Computed values

We ran r2SCAN+SOC on a V_Nb⁰ center (site 3 of 7) in Nb₁₃W₃ (Amm2) (supercell of 32 atoms) and found that its DOS within ~0.4 eV of EF is 1.083 states/eV per atom.
We ran PET-OMat-S (machine-learned potential) on a P_C center (site 2 of 2) in C₂LiO₂ (C2/m) (site fraction 1/20) and found that its ΔE_sub is 0.6 eV.
When a (101̄0) slab of NiSn₃ (P6₃/m) (12.2-Å-thick slab) is calculated with LDA, the specific surface energy is 0.5 J/m2.
We ran r2SCAN+SOC on the (101) surface of Y2SiS (I41/amd) (10.1 Å film) and found that its DOS within ~0.2 eV of EF is 0.228 states/eV per atom.
When a V_Pt⁰ center in Mg₂PdPt (Cmmm) (supercell of 32 atoms) is calculated with WC, the DOS within ~0.4 eV of EF is 0.273 states/eV per atom.
When a (010) slab of NiRu₄ (Immm) (3.7-Å-thick slab) is calculated with r2SCAN+rVV10, the electron work function is 4.9 eV.
When A15 SbV₃ is calculated with r2SCAN-L, the DOS within ~0.4 eV of EF is 0.807 states/eV per atom.
When the (110) surface of NbCr (Pm-3m) (6.5 Å film) is calculated with r2SCAN, the electron work function is 4.5 eV.
When Ni₁₁SiY (C2/m) is calculated with SOGGA, the DOS within ~0.4 eV of EF is 1.572 states/eV per atom, the DOS spin polarization near EF is -16.56 % and the largest local spin magnetic moment μ_spin is 0.210 μB.
When an Al_Zn center in NbPt₉Zn₂ (P4/mmm) (site fraction 1/4) is calculated with HSE06, the DOS within ~0.4 eV of EF is 0.440 states/eV per atom.
When B₂LaNi₈Zr (P6/mmm) is calculated with r2SCAN, the DOS within ~0.4 eV of EF is 0.573 states/eV per atom.
When Ge₈Si₃Sn₃ (Cm) is calculated with TM (remark: doubtful: it includes the strain energy of another functional's geometry), the E_f is 0.1 eV atom⁻¹.